DFT results

cubic TaC (tantalum(IV) carbide) (Fm-3m, #225), Ca at the Ta position, chemical-potential range limited by precipitation of the pure elements or by vacancies forming spontaneously, without other compounds as competing phases by optB86b-vdW on r2SCAN geometries (remark: not checked against measurements) => solution energy (Ta-rich, Ca from bulk Ca) 0.78 eV, solution energy (C-rich, Ca from bulk Ca) 0.19 eV
tetragonal NbAl3 (niobium trialuminide) (I4/mmm, #139), K at the Al position, most stable of the symmetry-inequivalent sites, chemical-potential limits from the pure elements or the onset of spontaneous vacancies, other compounds neglected by RPBE on r2SCAN geometries (remark: not checked against measurements) => solution energy (Nb-rich, K from bulk K) 4.91 eV, solution energy (Al-rich, K from bulk K) 5.47 eV
cubic RuSi (ruthenium monosilicide) (Pm-3m, #221), Cd at the Ru position by RPBE on r2SCAN geometries (remark: not checked against measurements; may not be converged with the cell's size) => solution energy (against bulk Cd and bulk Ru) 4.68 eV
hexagonal V2AlC (vanadium aluminium carbide) (P63/mmc, #194), Li at the Al position by r2SCAN (remark: not checked against measurements) => solution energy (against bulk Li and bulk Al) 1.39 eV
hexagonal Ti3SiC2 (titanium carbosilicide) (P63/mmc, #194), Zr at the Ti position, lowest-energy inequivalent site by optB86b-vdW on r2SCAN geometries (remark: not checked against measurements) => solution energy (against bulk Zr and bulk Ti) 0.38 eV
excess Ag atom dissolved in P-doped SiO2 glass with P:Si of 1:8, charge state +2, EF at midgap, averaged over the lowest-energy site of each cell by r2SCAN+rVV10 on r2SCAN geometries (remark: not checked against measurements; the glass is a bond-switching model; charge or spin leaves the guest in some cells) => solution energy (against bulk Ag) 4.93 eV, solution energy (against a free Ag atom) 1.76 eV
added iridium atom in borosilicate glass with B:Si = 4:15, charge state +3, EF at midgap, averaged over the lowest-energy site of each cell by r2SCAN (remark: not checked against measurements; the glass is a bond-switching model) => solution energy (against bulk Ir) 12.04 eV, solution energy (against a free Ir atom) 4.94 eV
an extra Fe atom in hydrogenated amorphous silicon carbonitride (SiCN:H) with 39% H, charge +1, Fermi level at mid-gap, mean over cells' lowest sites by HSE06 on r2SCAN geometries (remark: not checked against measurements; the glass is a bond-switching model; the glass settled further in some cells) => solution energy (against a free Fe atom) -1.30 eV